Simulation summary

r2SCAN+rVV10 predicts that RbOsHBr6 (P1) has an electrons per atom (filled shells, Br 4p) of 5.3 and a band centre from the valence band top (filled shells, Br 4p) of -2.75 eV.
r2SCAN gives YAg2SnS4 (I-4m2) an electrons per atom (filled shells, Ag 4d) of 9.8, a band centre from the Fermi level (filled shells, Ag 4d) of -3.66 eV, an electrons per atom (filled shells, Y 4d) of 1.7, an electrons per atom (filled shells, Sn 5s) of 1.6, a band centre from the Fermi level (filled shells, Sn 5s) of -6.38 eV and an electrons per atom (filled shells, Sn 5p) of 1.8.
r2SCAN+rVV10 gives triclinic MgIn₃Bi (P1̄, #2) an electrons per atom (filled shells, In 5s) of 1.4, a band centre from the Fermi level (filled shells, In 5s) of -4.74 eV, an electrons per atom (filled shells, In 5p) of 1.9, a band centre from the Fermi level (filled shells, In 5p) of -3.44 eV, an electrons per atom (filled shells, Bi 6s) of 1.8 and a band centre from the Fermi level (filled shells, Bi 6s) of -10.73 eV.
r2SCAN predicts that Rb2IClF6 (P1) has an electrons per atom (filled shells, Rb 4p) of 6.0, a band centre from the valence band top (filled shells, Rb 4p) of -8.55 eV, an electrons per atom (filled shells, I 5p) of 1.8, a band centre from the valence band top (filled shells, I 5p) of -6.96 eV, an electrons per atom (filled shells, Cl 3p) of 5.7 and a band centre from the valence band top (filled shells, Cl 3p) of -0.18 eV.
r2SCAN gives tetragonal TiCuGe₂ (P4/nmm, #129) an electrons per atom (filled shells, Ge 4p) of 3.0 and a band centre from the Fermi level (filled shells, Ge 4p) of -3.52 eV.
r2SCAN gives tetragonal Sc₅Al₂As (I4/mcm, #140) an electrons per atom (filled shells, As 4p) of 4.1 and a band centre from the Fermi level (filled shells, As 4p) of -3.54 eV.
r2SCAN+U gives monoclinic K₂Ba₂NpO₆ (C2/m, #12) an electrons per atom (filled shells, K 3p) of 6.0, a band centre from the valence band top (filled shells, K 3p) of -12.73 eV, an electrons per atom (filled shells, Ba 5p) of 5.9, a band centre from the valence band top (filled shells, Ba 5p) of -10.79 eV, an electrons per atom (filled shells, Np 6d) of 1.7 and a band centre from the valence band top (filled shells, Np 6d) of -2.54 eV.
r2SCAN+rVV10 gives monoclinic (ClF₂)(AsF₆) (difluorochloronium hexafluoroarsenate) (C2/c, #15) an electrons per atom (filled shells, F 2p) of 5.4 and a band centre from the valence band top (filled shells, F 2p) of -2.50 eV.
r2SCAN predicts that orthorhombic Pd₆Pt₅In (Cmmm, #65) has an electrons per atom (filled shells, In 5p) of 2.0 and a band centre from the Fermi level (filled shells, In 5p) of -4.07 eV.
r2SCAN gives monoclinic Ac₂AuAs₂O (C2/m, #12) an electrons per atom (filled shells, Ac 6d) of 1.6, a band centre from the valence band top (filled shells, Ac 6d) of -3.65 eV, an electrons per atom (filled shells, Ac 5f) of 0.4, a band centre from the valence band top (filled shells, Ac 5f) of -3.42 eV, an electrons per atom (filled shells, Au 5d) of 9.6 and a band centre from the valence band top (filled shells, Au 5d) of -5.13 eV.
r2SCAN gives tetragonal LaY₂Ni (P4/mmm, #123) an electrons per atom (filled shells, Ni 3d) of 8.9 and a band centre from the Fermi level (filled shells, Ni 3d) of -1.87 eV.
r2SCAN+rVV10 gives BiSb (R3m) an electrons per atom (filled shells, Sb 5p) of 3.3 and a band centre from the Fermi level (filled shells, Sb 5p) of -2.72 eV.
r2SCAN predicts that orthorhombic SrPdCuZn₂ (Imm2, #44) has an electrons per atom (filled shells, Pd 4d) of 9.7, a band centre from the Fermi level (filled shells, Pd 4d) of -3.03 eV, an electrons per atom (filled shells, Cu 3d) of 9.8, a band centre from the Fermi level (filled shells, Cu 3d) of -2.77 eV, an electrons per atom (filled shells, Zn 3d) of 10 and a band centre from the Fermi level (filled shells, Zn 3d) of -7.46 eV.
r2SCAN+rVV10 gives orthorhombic Ba₃As₄ (Fdd2, #43) an electrons per atom (filled shells, Ba 5p) of 6.0, a band centre from the valence band top (filled shells, Ba 5p) of -13.26 eV, an electrons per atom (filled shells, As 4s) of 1.8, a band centre from the valence band top (filled shells, As 4s) of -9.98 eV, an electrons per atom (filled shells, As 4p) of 4.2 and a band centre from the valence band top (filled shells, As 4p) of -2.02 eV.
r2SCAN+rVV10 predicts that triclinic K₂GeTe₃ (P1̄, #2) has an electrons per atom (filled shells, K 3p) of 6.0, a band centre from the valence band top (filled shells, K 3p) of -13.53 eV, an electrons per atom (filled shells, Ge 4s) of 1.4, a band centre from the valence band top (filled shells, Ge 4s) of -8.90 eV, an electrons per atom (filled shells, Ge 4p) of 2.5 and an electrons per atom (filled shells, Te 5s) of 1.8.
r2SCAN+rVV10 gives orthorhombic Ba₂InAlTe₅ (Cmc2₁, #36) an electrons per atom (filled shells, Te 5s) of 1.8, a band centre from the valence band top (filled shells, Te 5s) of -10.24 eV, an electrons per atom (filled shells, Te 5p) of 4.8 and a band centre from the valence band top (filled shells, Te 5p) of -1.64 eV.